Computed values

crystal & case & theory & remark & reaction energy per molecule (from the uncoated surface and the gas, negative if favourable) [eV] & work function of the uncoated surface [eV] \\
\hline
(111) face of bare copper & ordered monolayer of the phosphonic acid C8H19O3P (R-PO(OH)2 → RPO3* + H2, R = octyl), molecular coverage 4.55 nm⁻², 1 per periodic cell & BEEF-vdW on rev-vdW-DF2 geometries & not checked against measurements & -0.70 & 4.98 \\